Calculated properties

V_O complex with 2 N replacing 2 neighboring O, near the a-HfO₂/a-InGaZn₄O₇ interface, 0.6 Å from interface 1 on the amorphous InGaZn₄O₇ side / r2SCAN meta-GGA (remark: one site in one model; the glass itself may hold the carrier; the defect moves or rebonds away from this site; includes a wider rearrangement of the stack; the same calculation in HSE06 missed its lab check) / Et − Ev (+4/+2), a-InGaZn₄O₇ 0.10 eV
bilayer of α-In2Se3-type Ga2Se3 (fourfold side up) on α-In2Se3-type Ga2Se3 (fourfold side down) in AbBcA BcAaB stacking, registry given bottom first, anions in caps / HSE06 on r2SCAN+rVV10 geometries (remark: not checked against measurements) / calculated E_gap 1.71 eV